Calculated properties

Within vdW-DF3-opt1, the (111) facet of Ni2Si [Fm-3m] (9.1 Å thick) is found to have a density of states N(E) averaged over approximately EF ± 0.2 eV of 0.522 states/eV per atom.
Within LDA, WRuIr2O8 [Cmm2] is found to have a density of states N(E) averaged over approximately EF ± 0.4 eV of 0.498 states/eV per atom.
Within r²SCAN, Na substituting for Ba (12-fold site) in Ba3SrNb2O9 [P-3m1] (1 in 9) (remark: doubtful: the cell's symmetry or starting geometry may have kept it from a lower structure) is found to have a substitution energy of 5.5 eV.
Within PBEsol, iron substituting for manganese (Fe_Mn) (site 2 of 2) in Rb2Mn3O4 [P-1] (1 out of 12) (remark: not the ground state; doubtful: the moment doesn't fit the electron count, so bands are partly filled on this k-mesh) is found to have a total magnetic moment per cell of 58.88 μ_B and a maximum site-projected spin moment of 4.023 μ_B.